Calculated properties

r2SCAN run on YSBr (space group Pnma) finished: cell volume per atom = 25.7 A^3/atom
r2SCAN run on Ba₂TlSn (space group P4/mmm) finished: crystallographic density Dx = 6.44 g/cm³, energy above the convex hull of competing phases = 103 meV atom⁻¹, cohesive energy Ec = 2.95 eV atom⁻¹, Fermi-level density of states = 0.63 per eV per atom
r2SCAN+rVV10 run on Lu₃MgN (space group Pm-3m) finished: formation enthalpy = -0.84 eV atom⁻¹
r2SCAN run on Li₂CaTiO₄ (space group I-42m) finished: crystallographic density Dx = 3.09 g/cm³, energy above the convex hull of competing phases = 21 meV atom⁻¹
r2SCAN+rVV10 run on MgRhH₂ (space group P4/mmm) finished: crystallographic density Dx = 5.85 g/cm³, energy above the convex hull of competing phases = -12 meV atom⁻¹, cohesive energy Ec = 3.48 eV atom⁻¹, Fermi-level density of states = 0.14 per eV per atom
r2SCAN run on MgCuP (space group Pnma) finished: crystallographic density Dx = 4.48 g/cm³, energy above the convex hull of competing phases = -13 meV atom⁻¹, cohesive energy Ec = 3.51 eV atom⁻¹
r2SCAN run on Mg₃Al₂N₄ (space group P-3m1) finished: cell volume per atom = 11.1 A^3/atom
PBEsol run on Hf₂AuN (space group P6₃/mmc) finished: crystallographic density Dx = 15.19 g/cm³, Fermi-level density of states = 0.31 per eV per atom
r2SCAN, from the Fermi surface run on Ca2Hg (space group Pnma) finished: average plasma frequency ωp = 2.91 eV
r2SCAN run on NaTlBa₂Te₄ (space group I-42m) finished: clamped-ion dielectric permittivity ε(∞) = 8.16, lowest optical phonon frequency at Γ = 46 cm-1, ω_max(Γ) with LO–TO splitting = 154 cm-1, average Tl BEC = 2.97 e, greatest of the three principal refractive indices = 2.87
r2SCAN+rVV10 run on Rb4CdBr6 (space group R-3c) finished: crystallographic density Dx = 3.98 g/cm³, energy above the convex hull of competing phases = -11 meV atom⁻¹, cohesive energy Ec = 2.99 eV atom⁻¹
r2SCAN run on Ag₄CuI₄Br (space group P2₁) finished: electronic contribution to the dielectric constant from r2SCAN = 4.80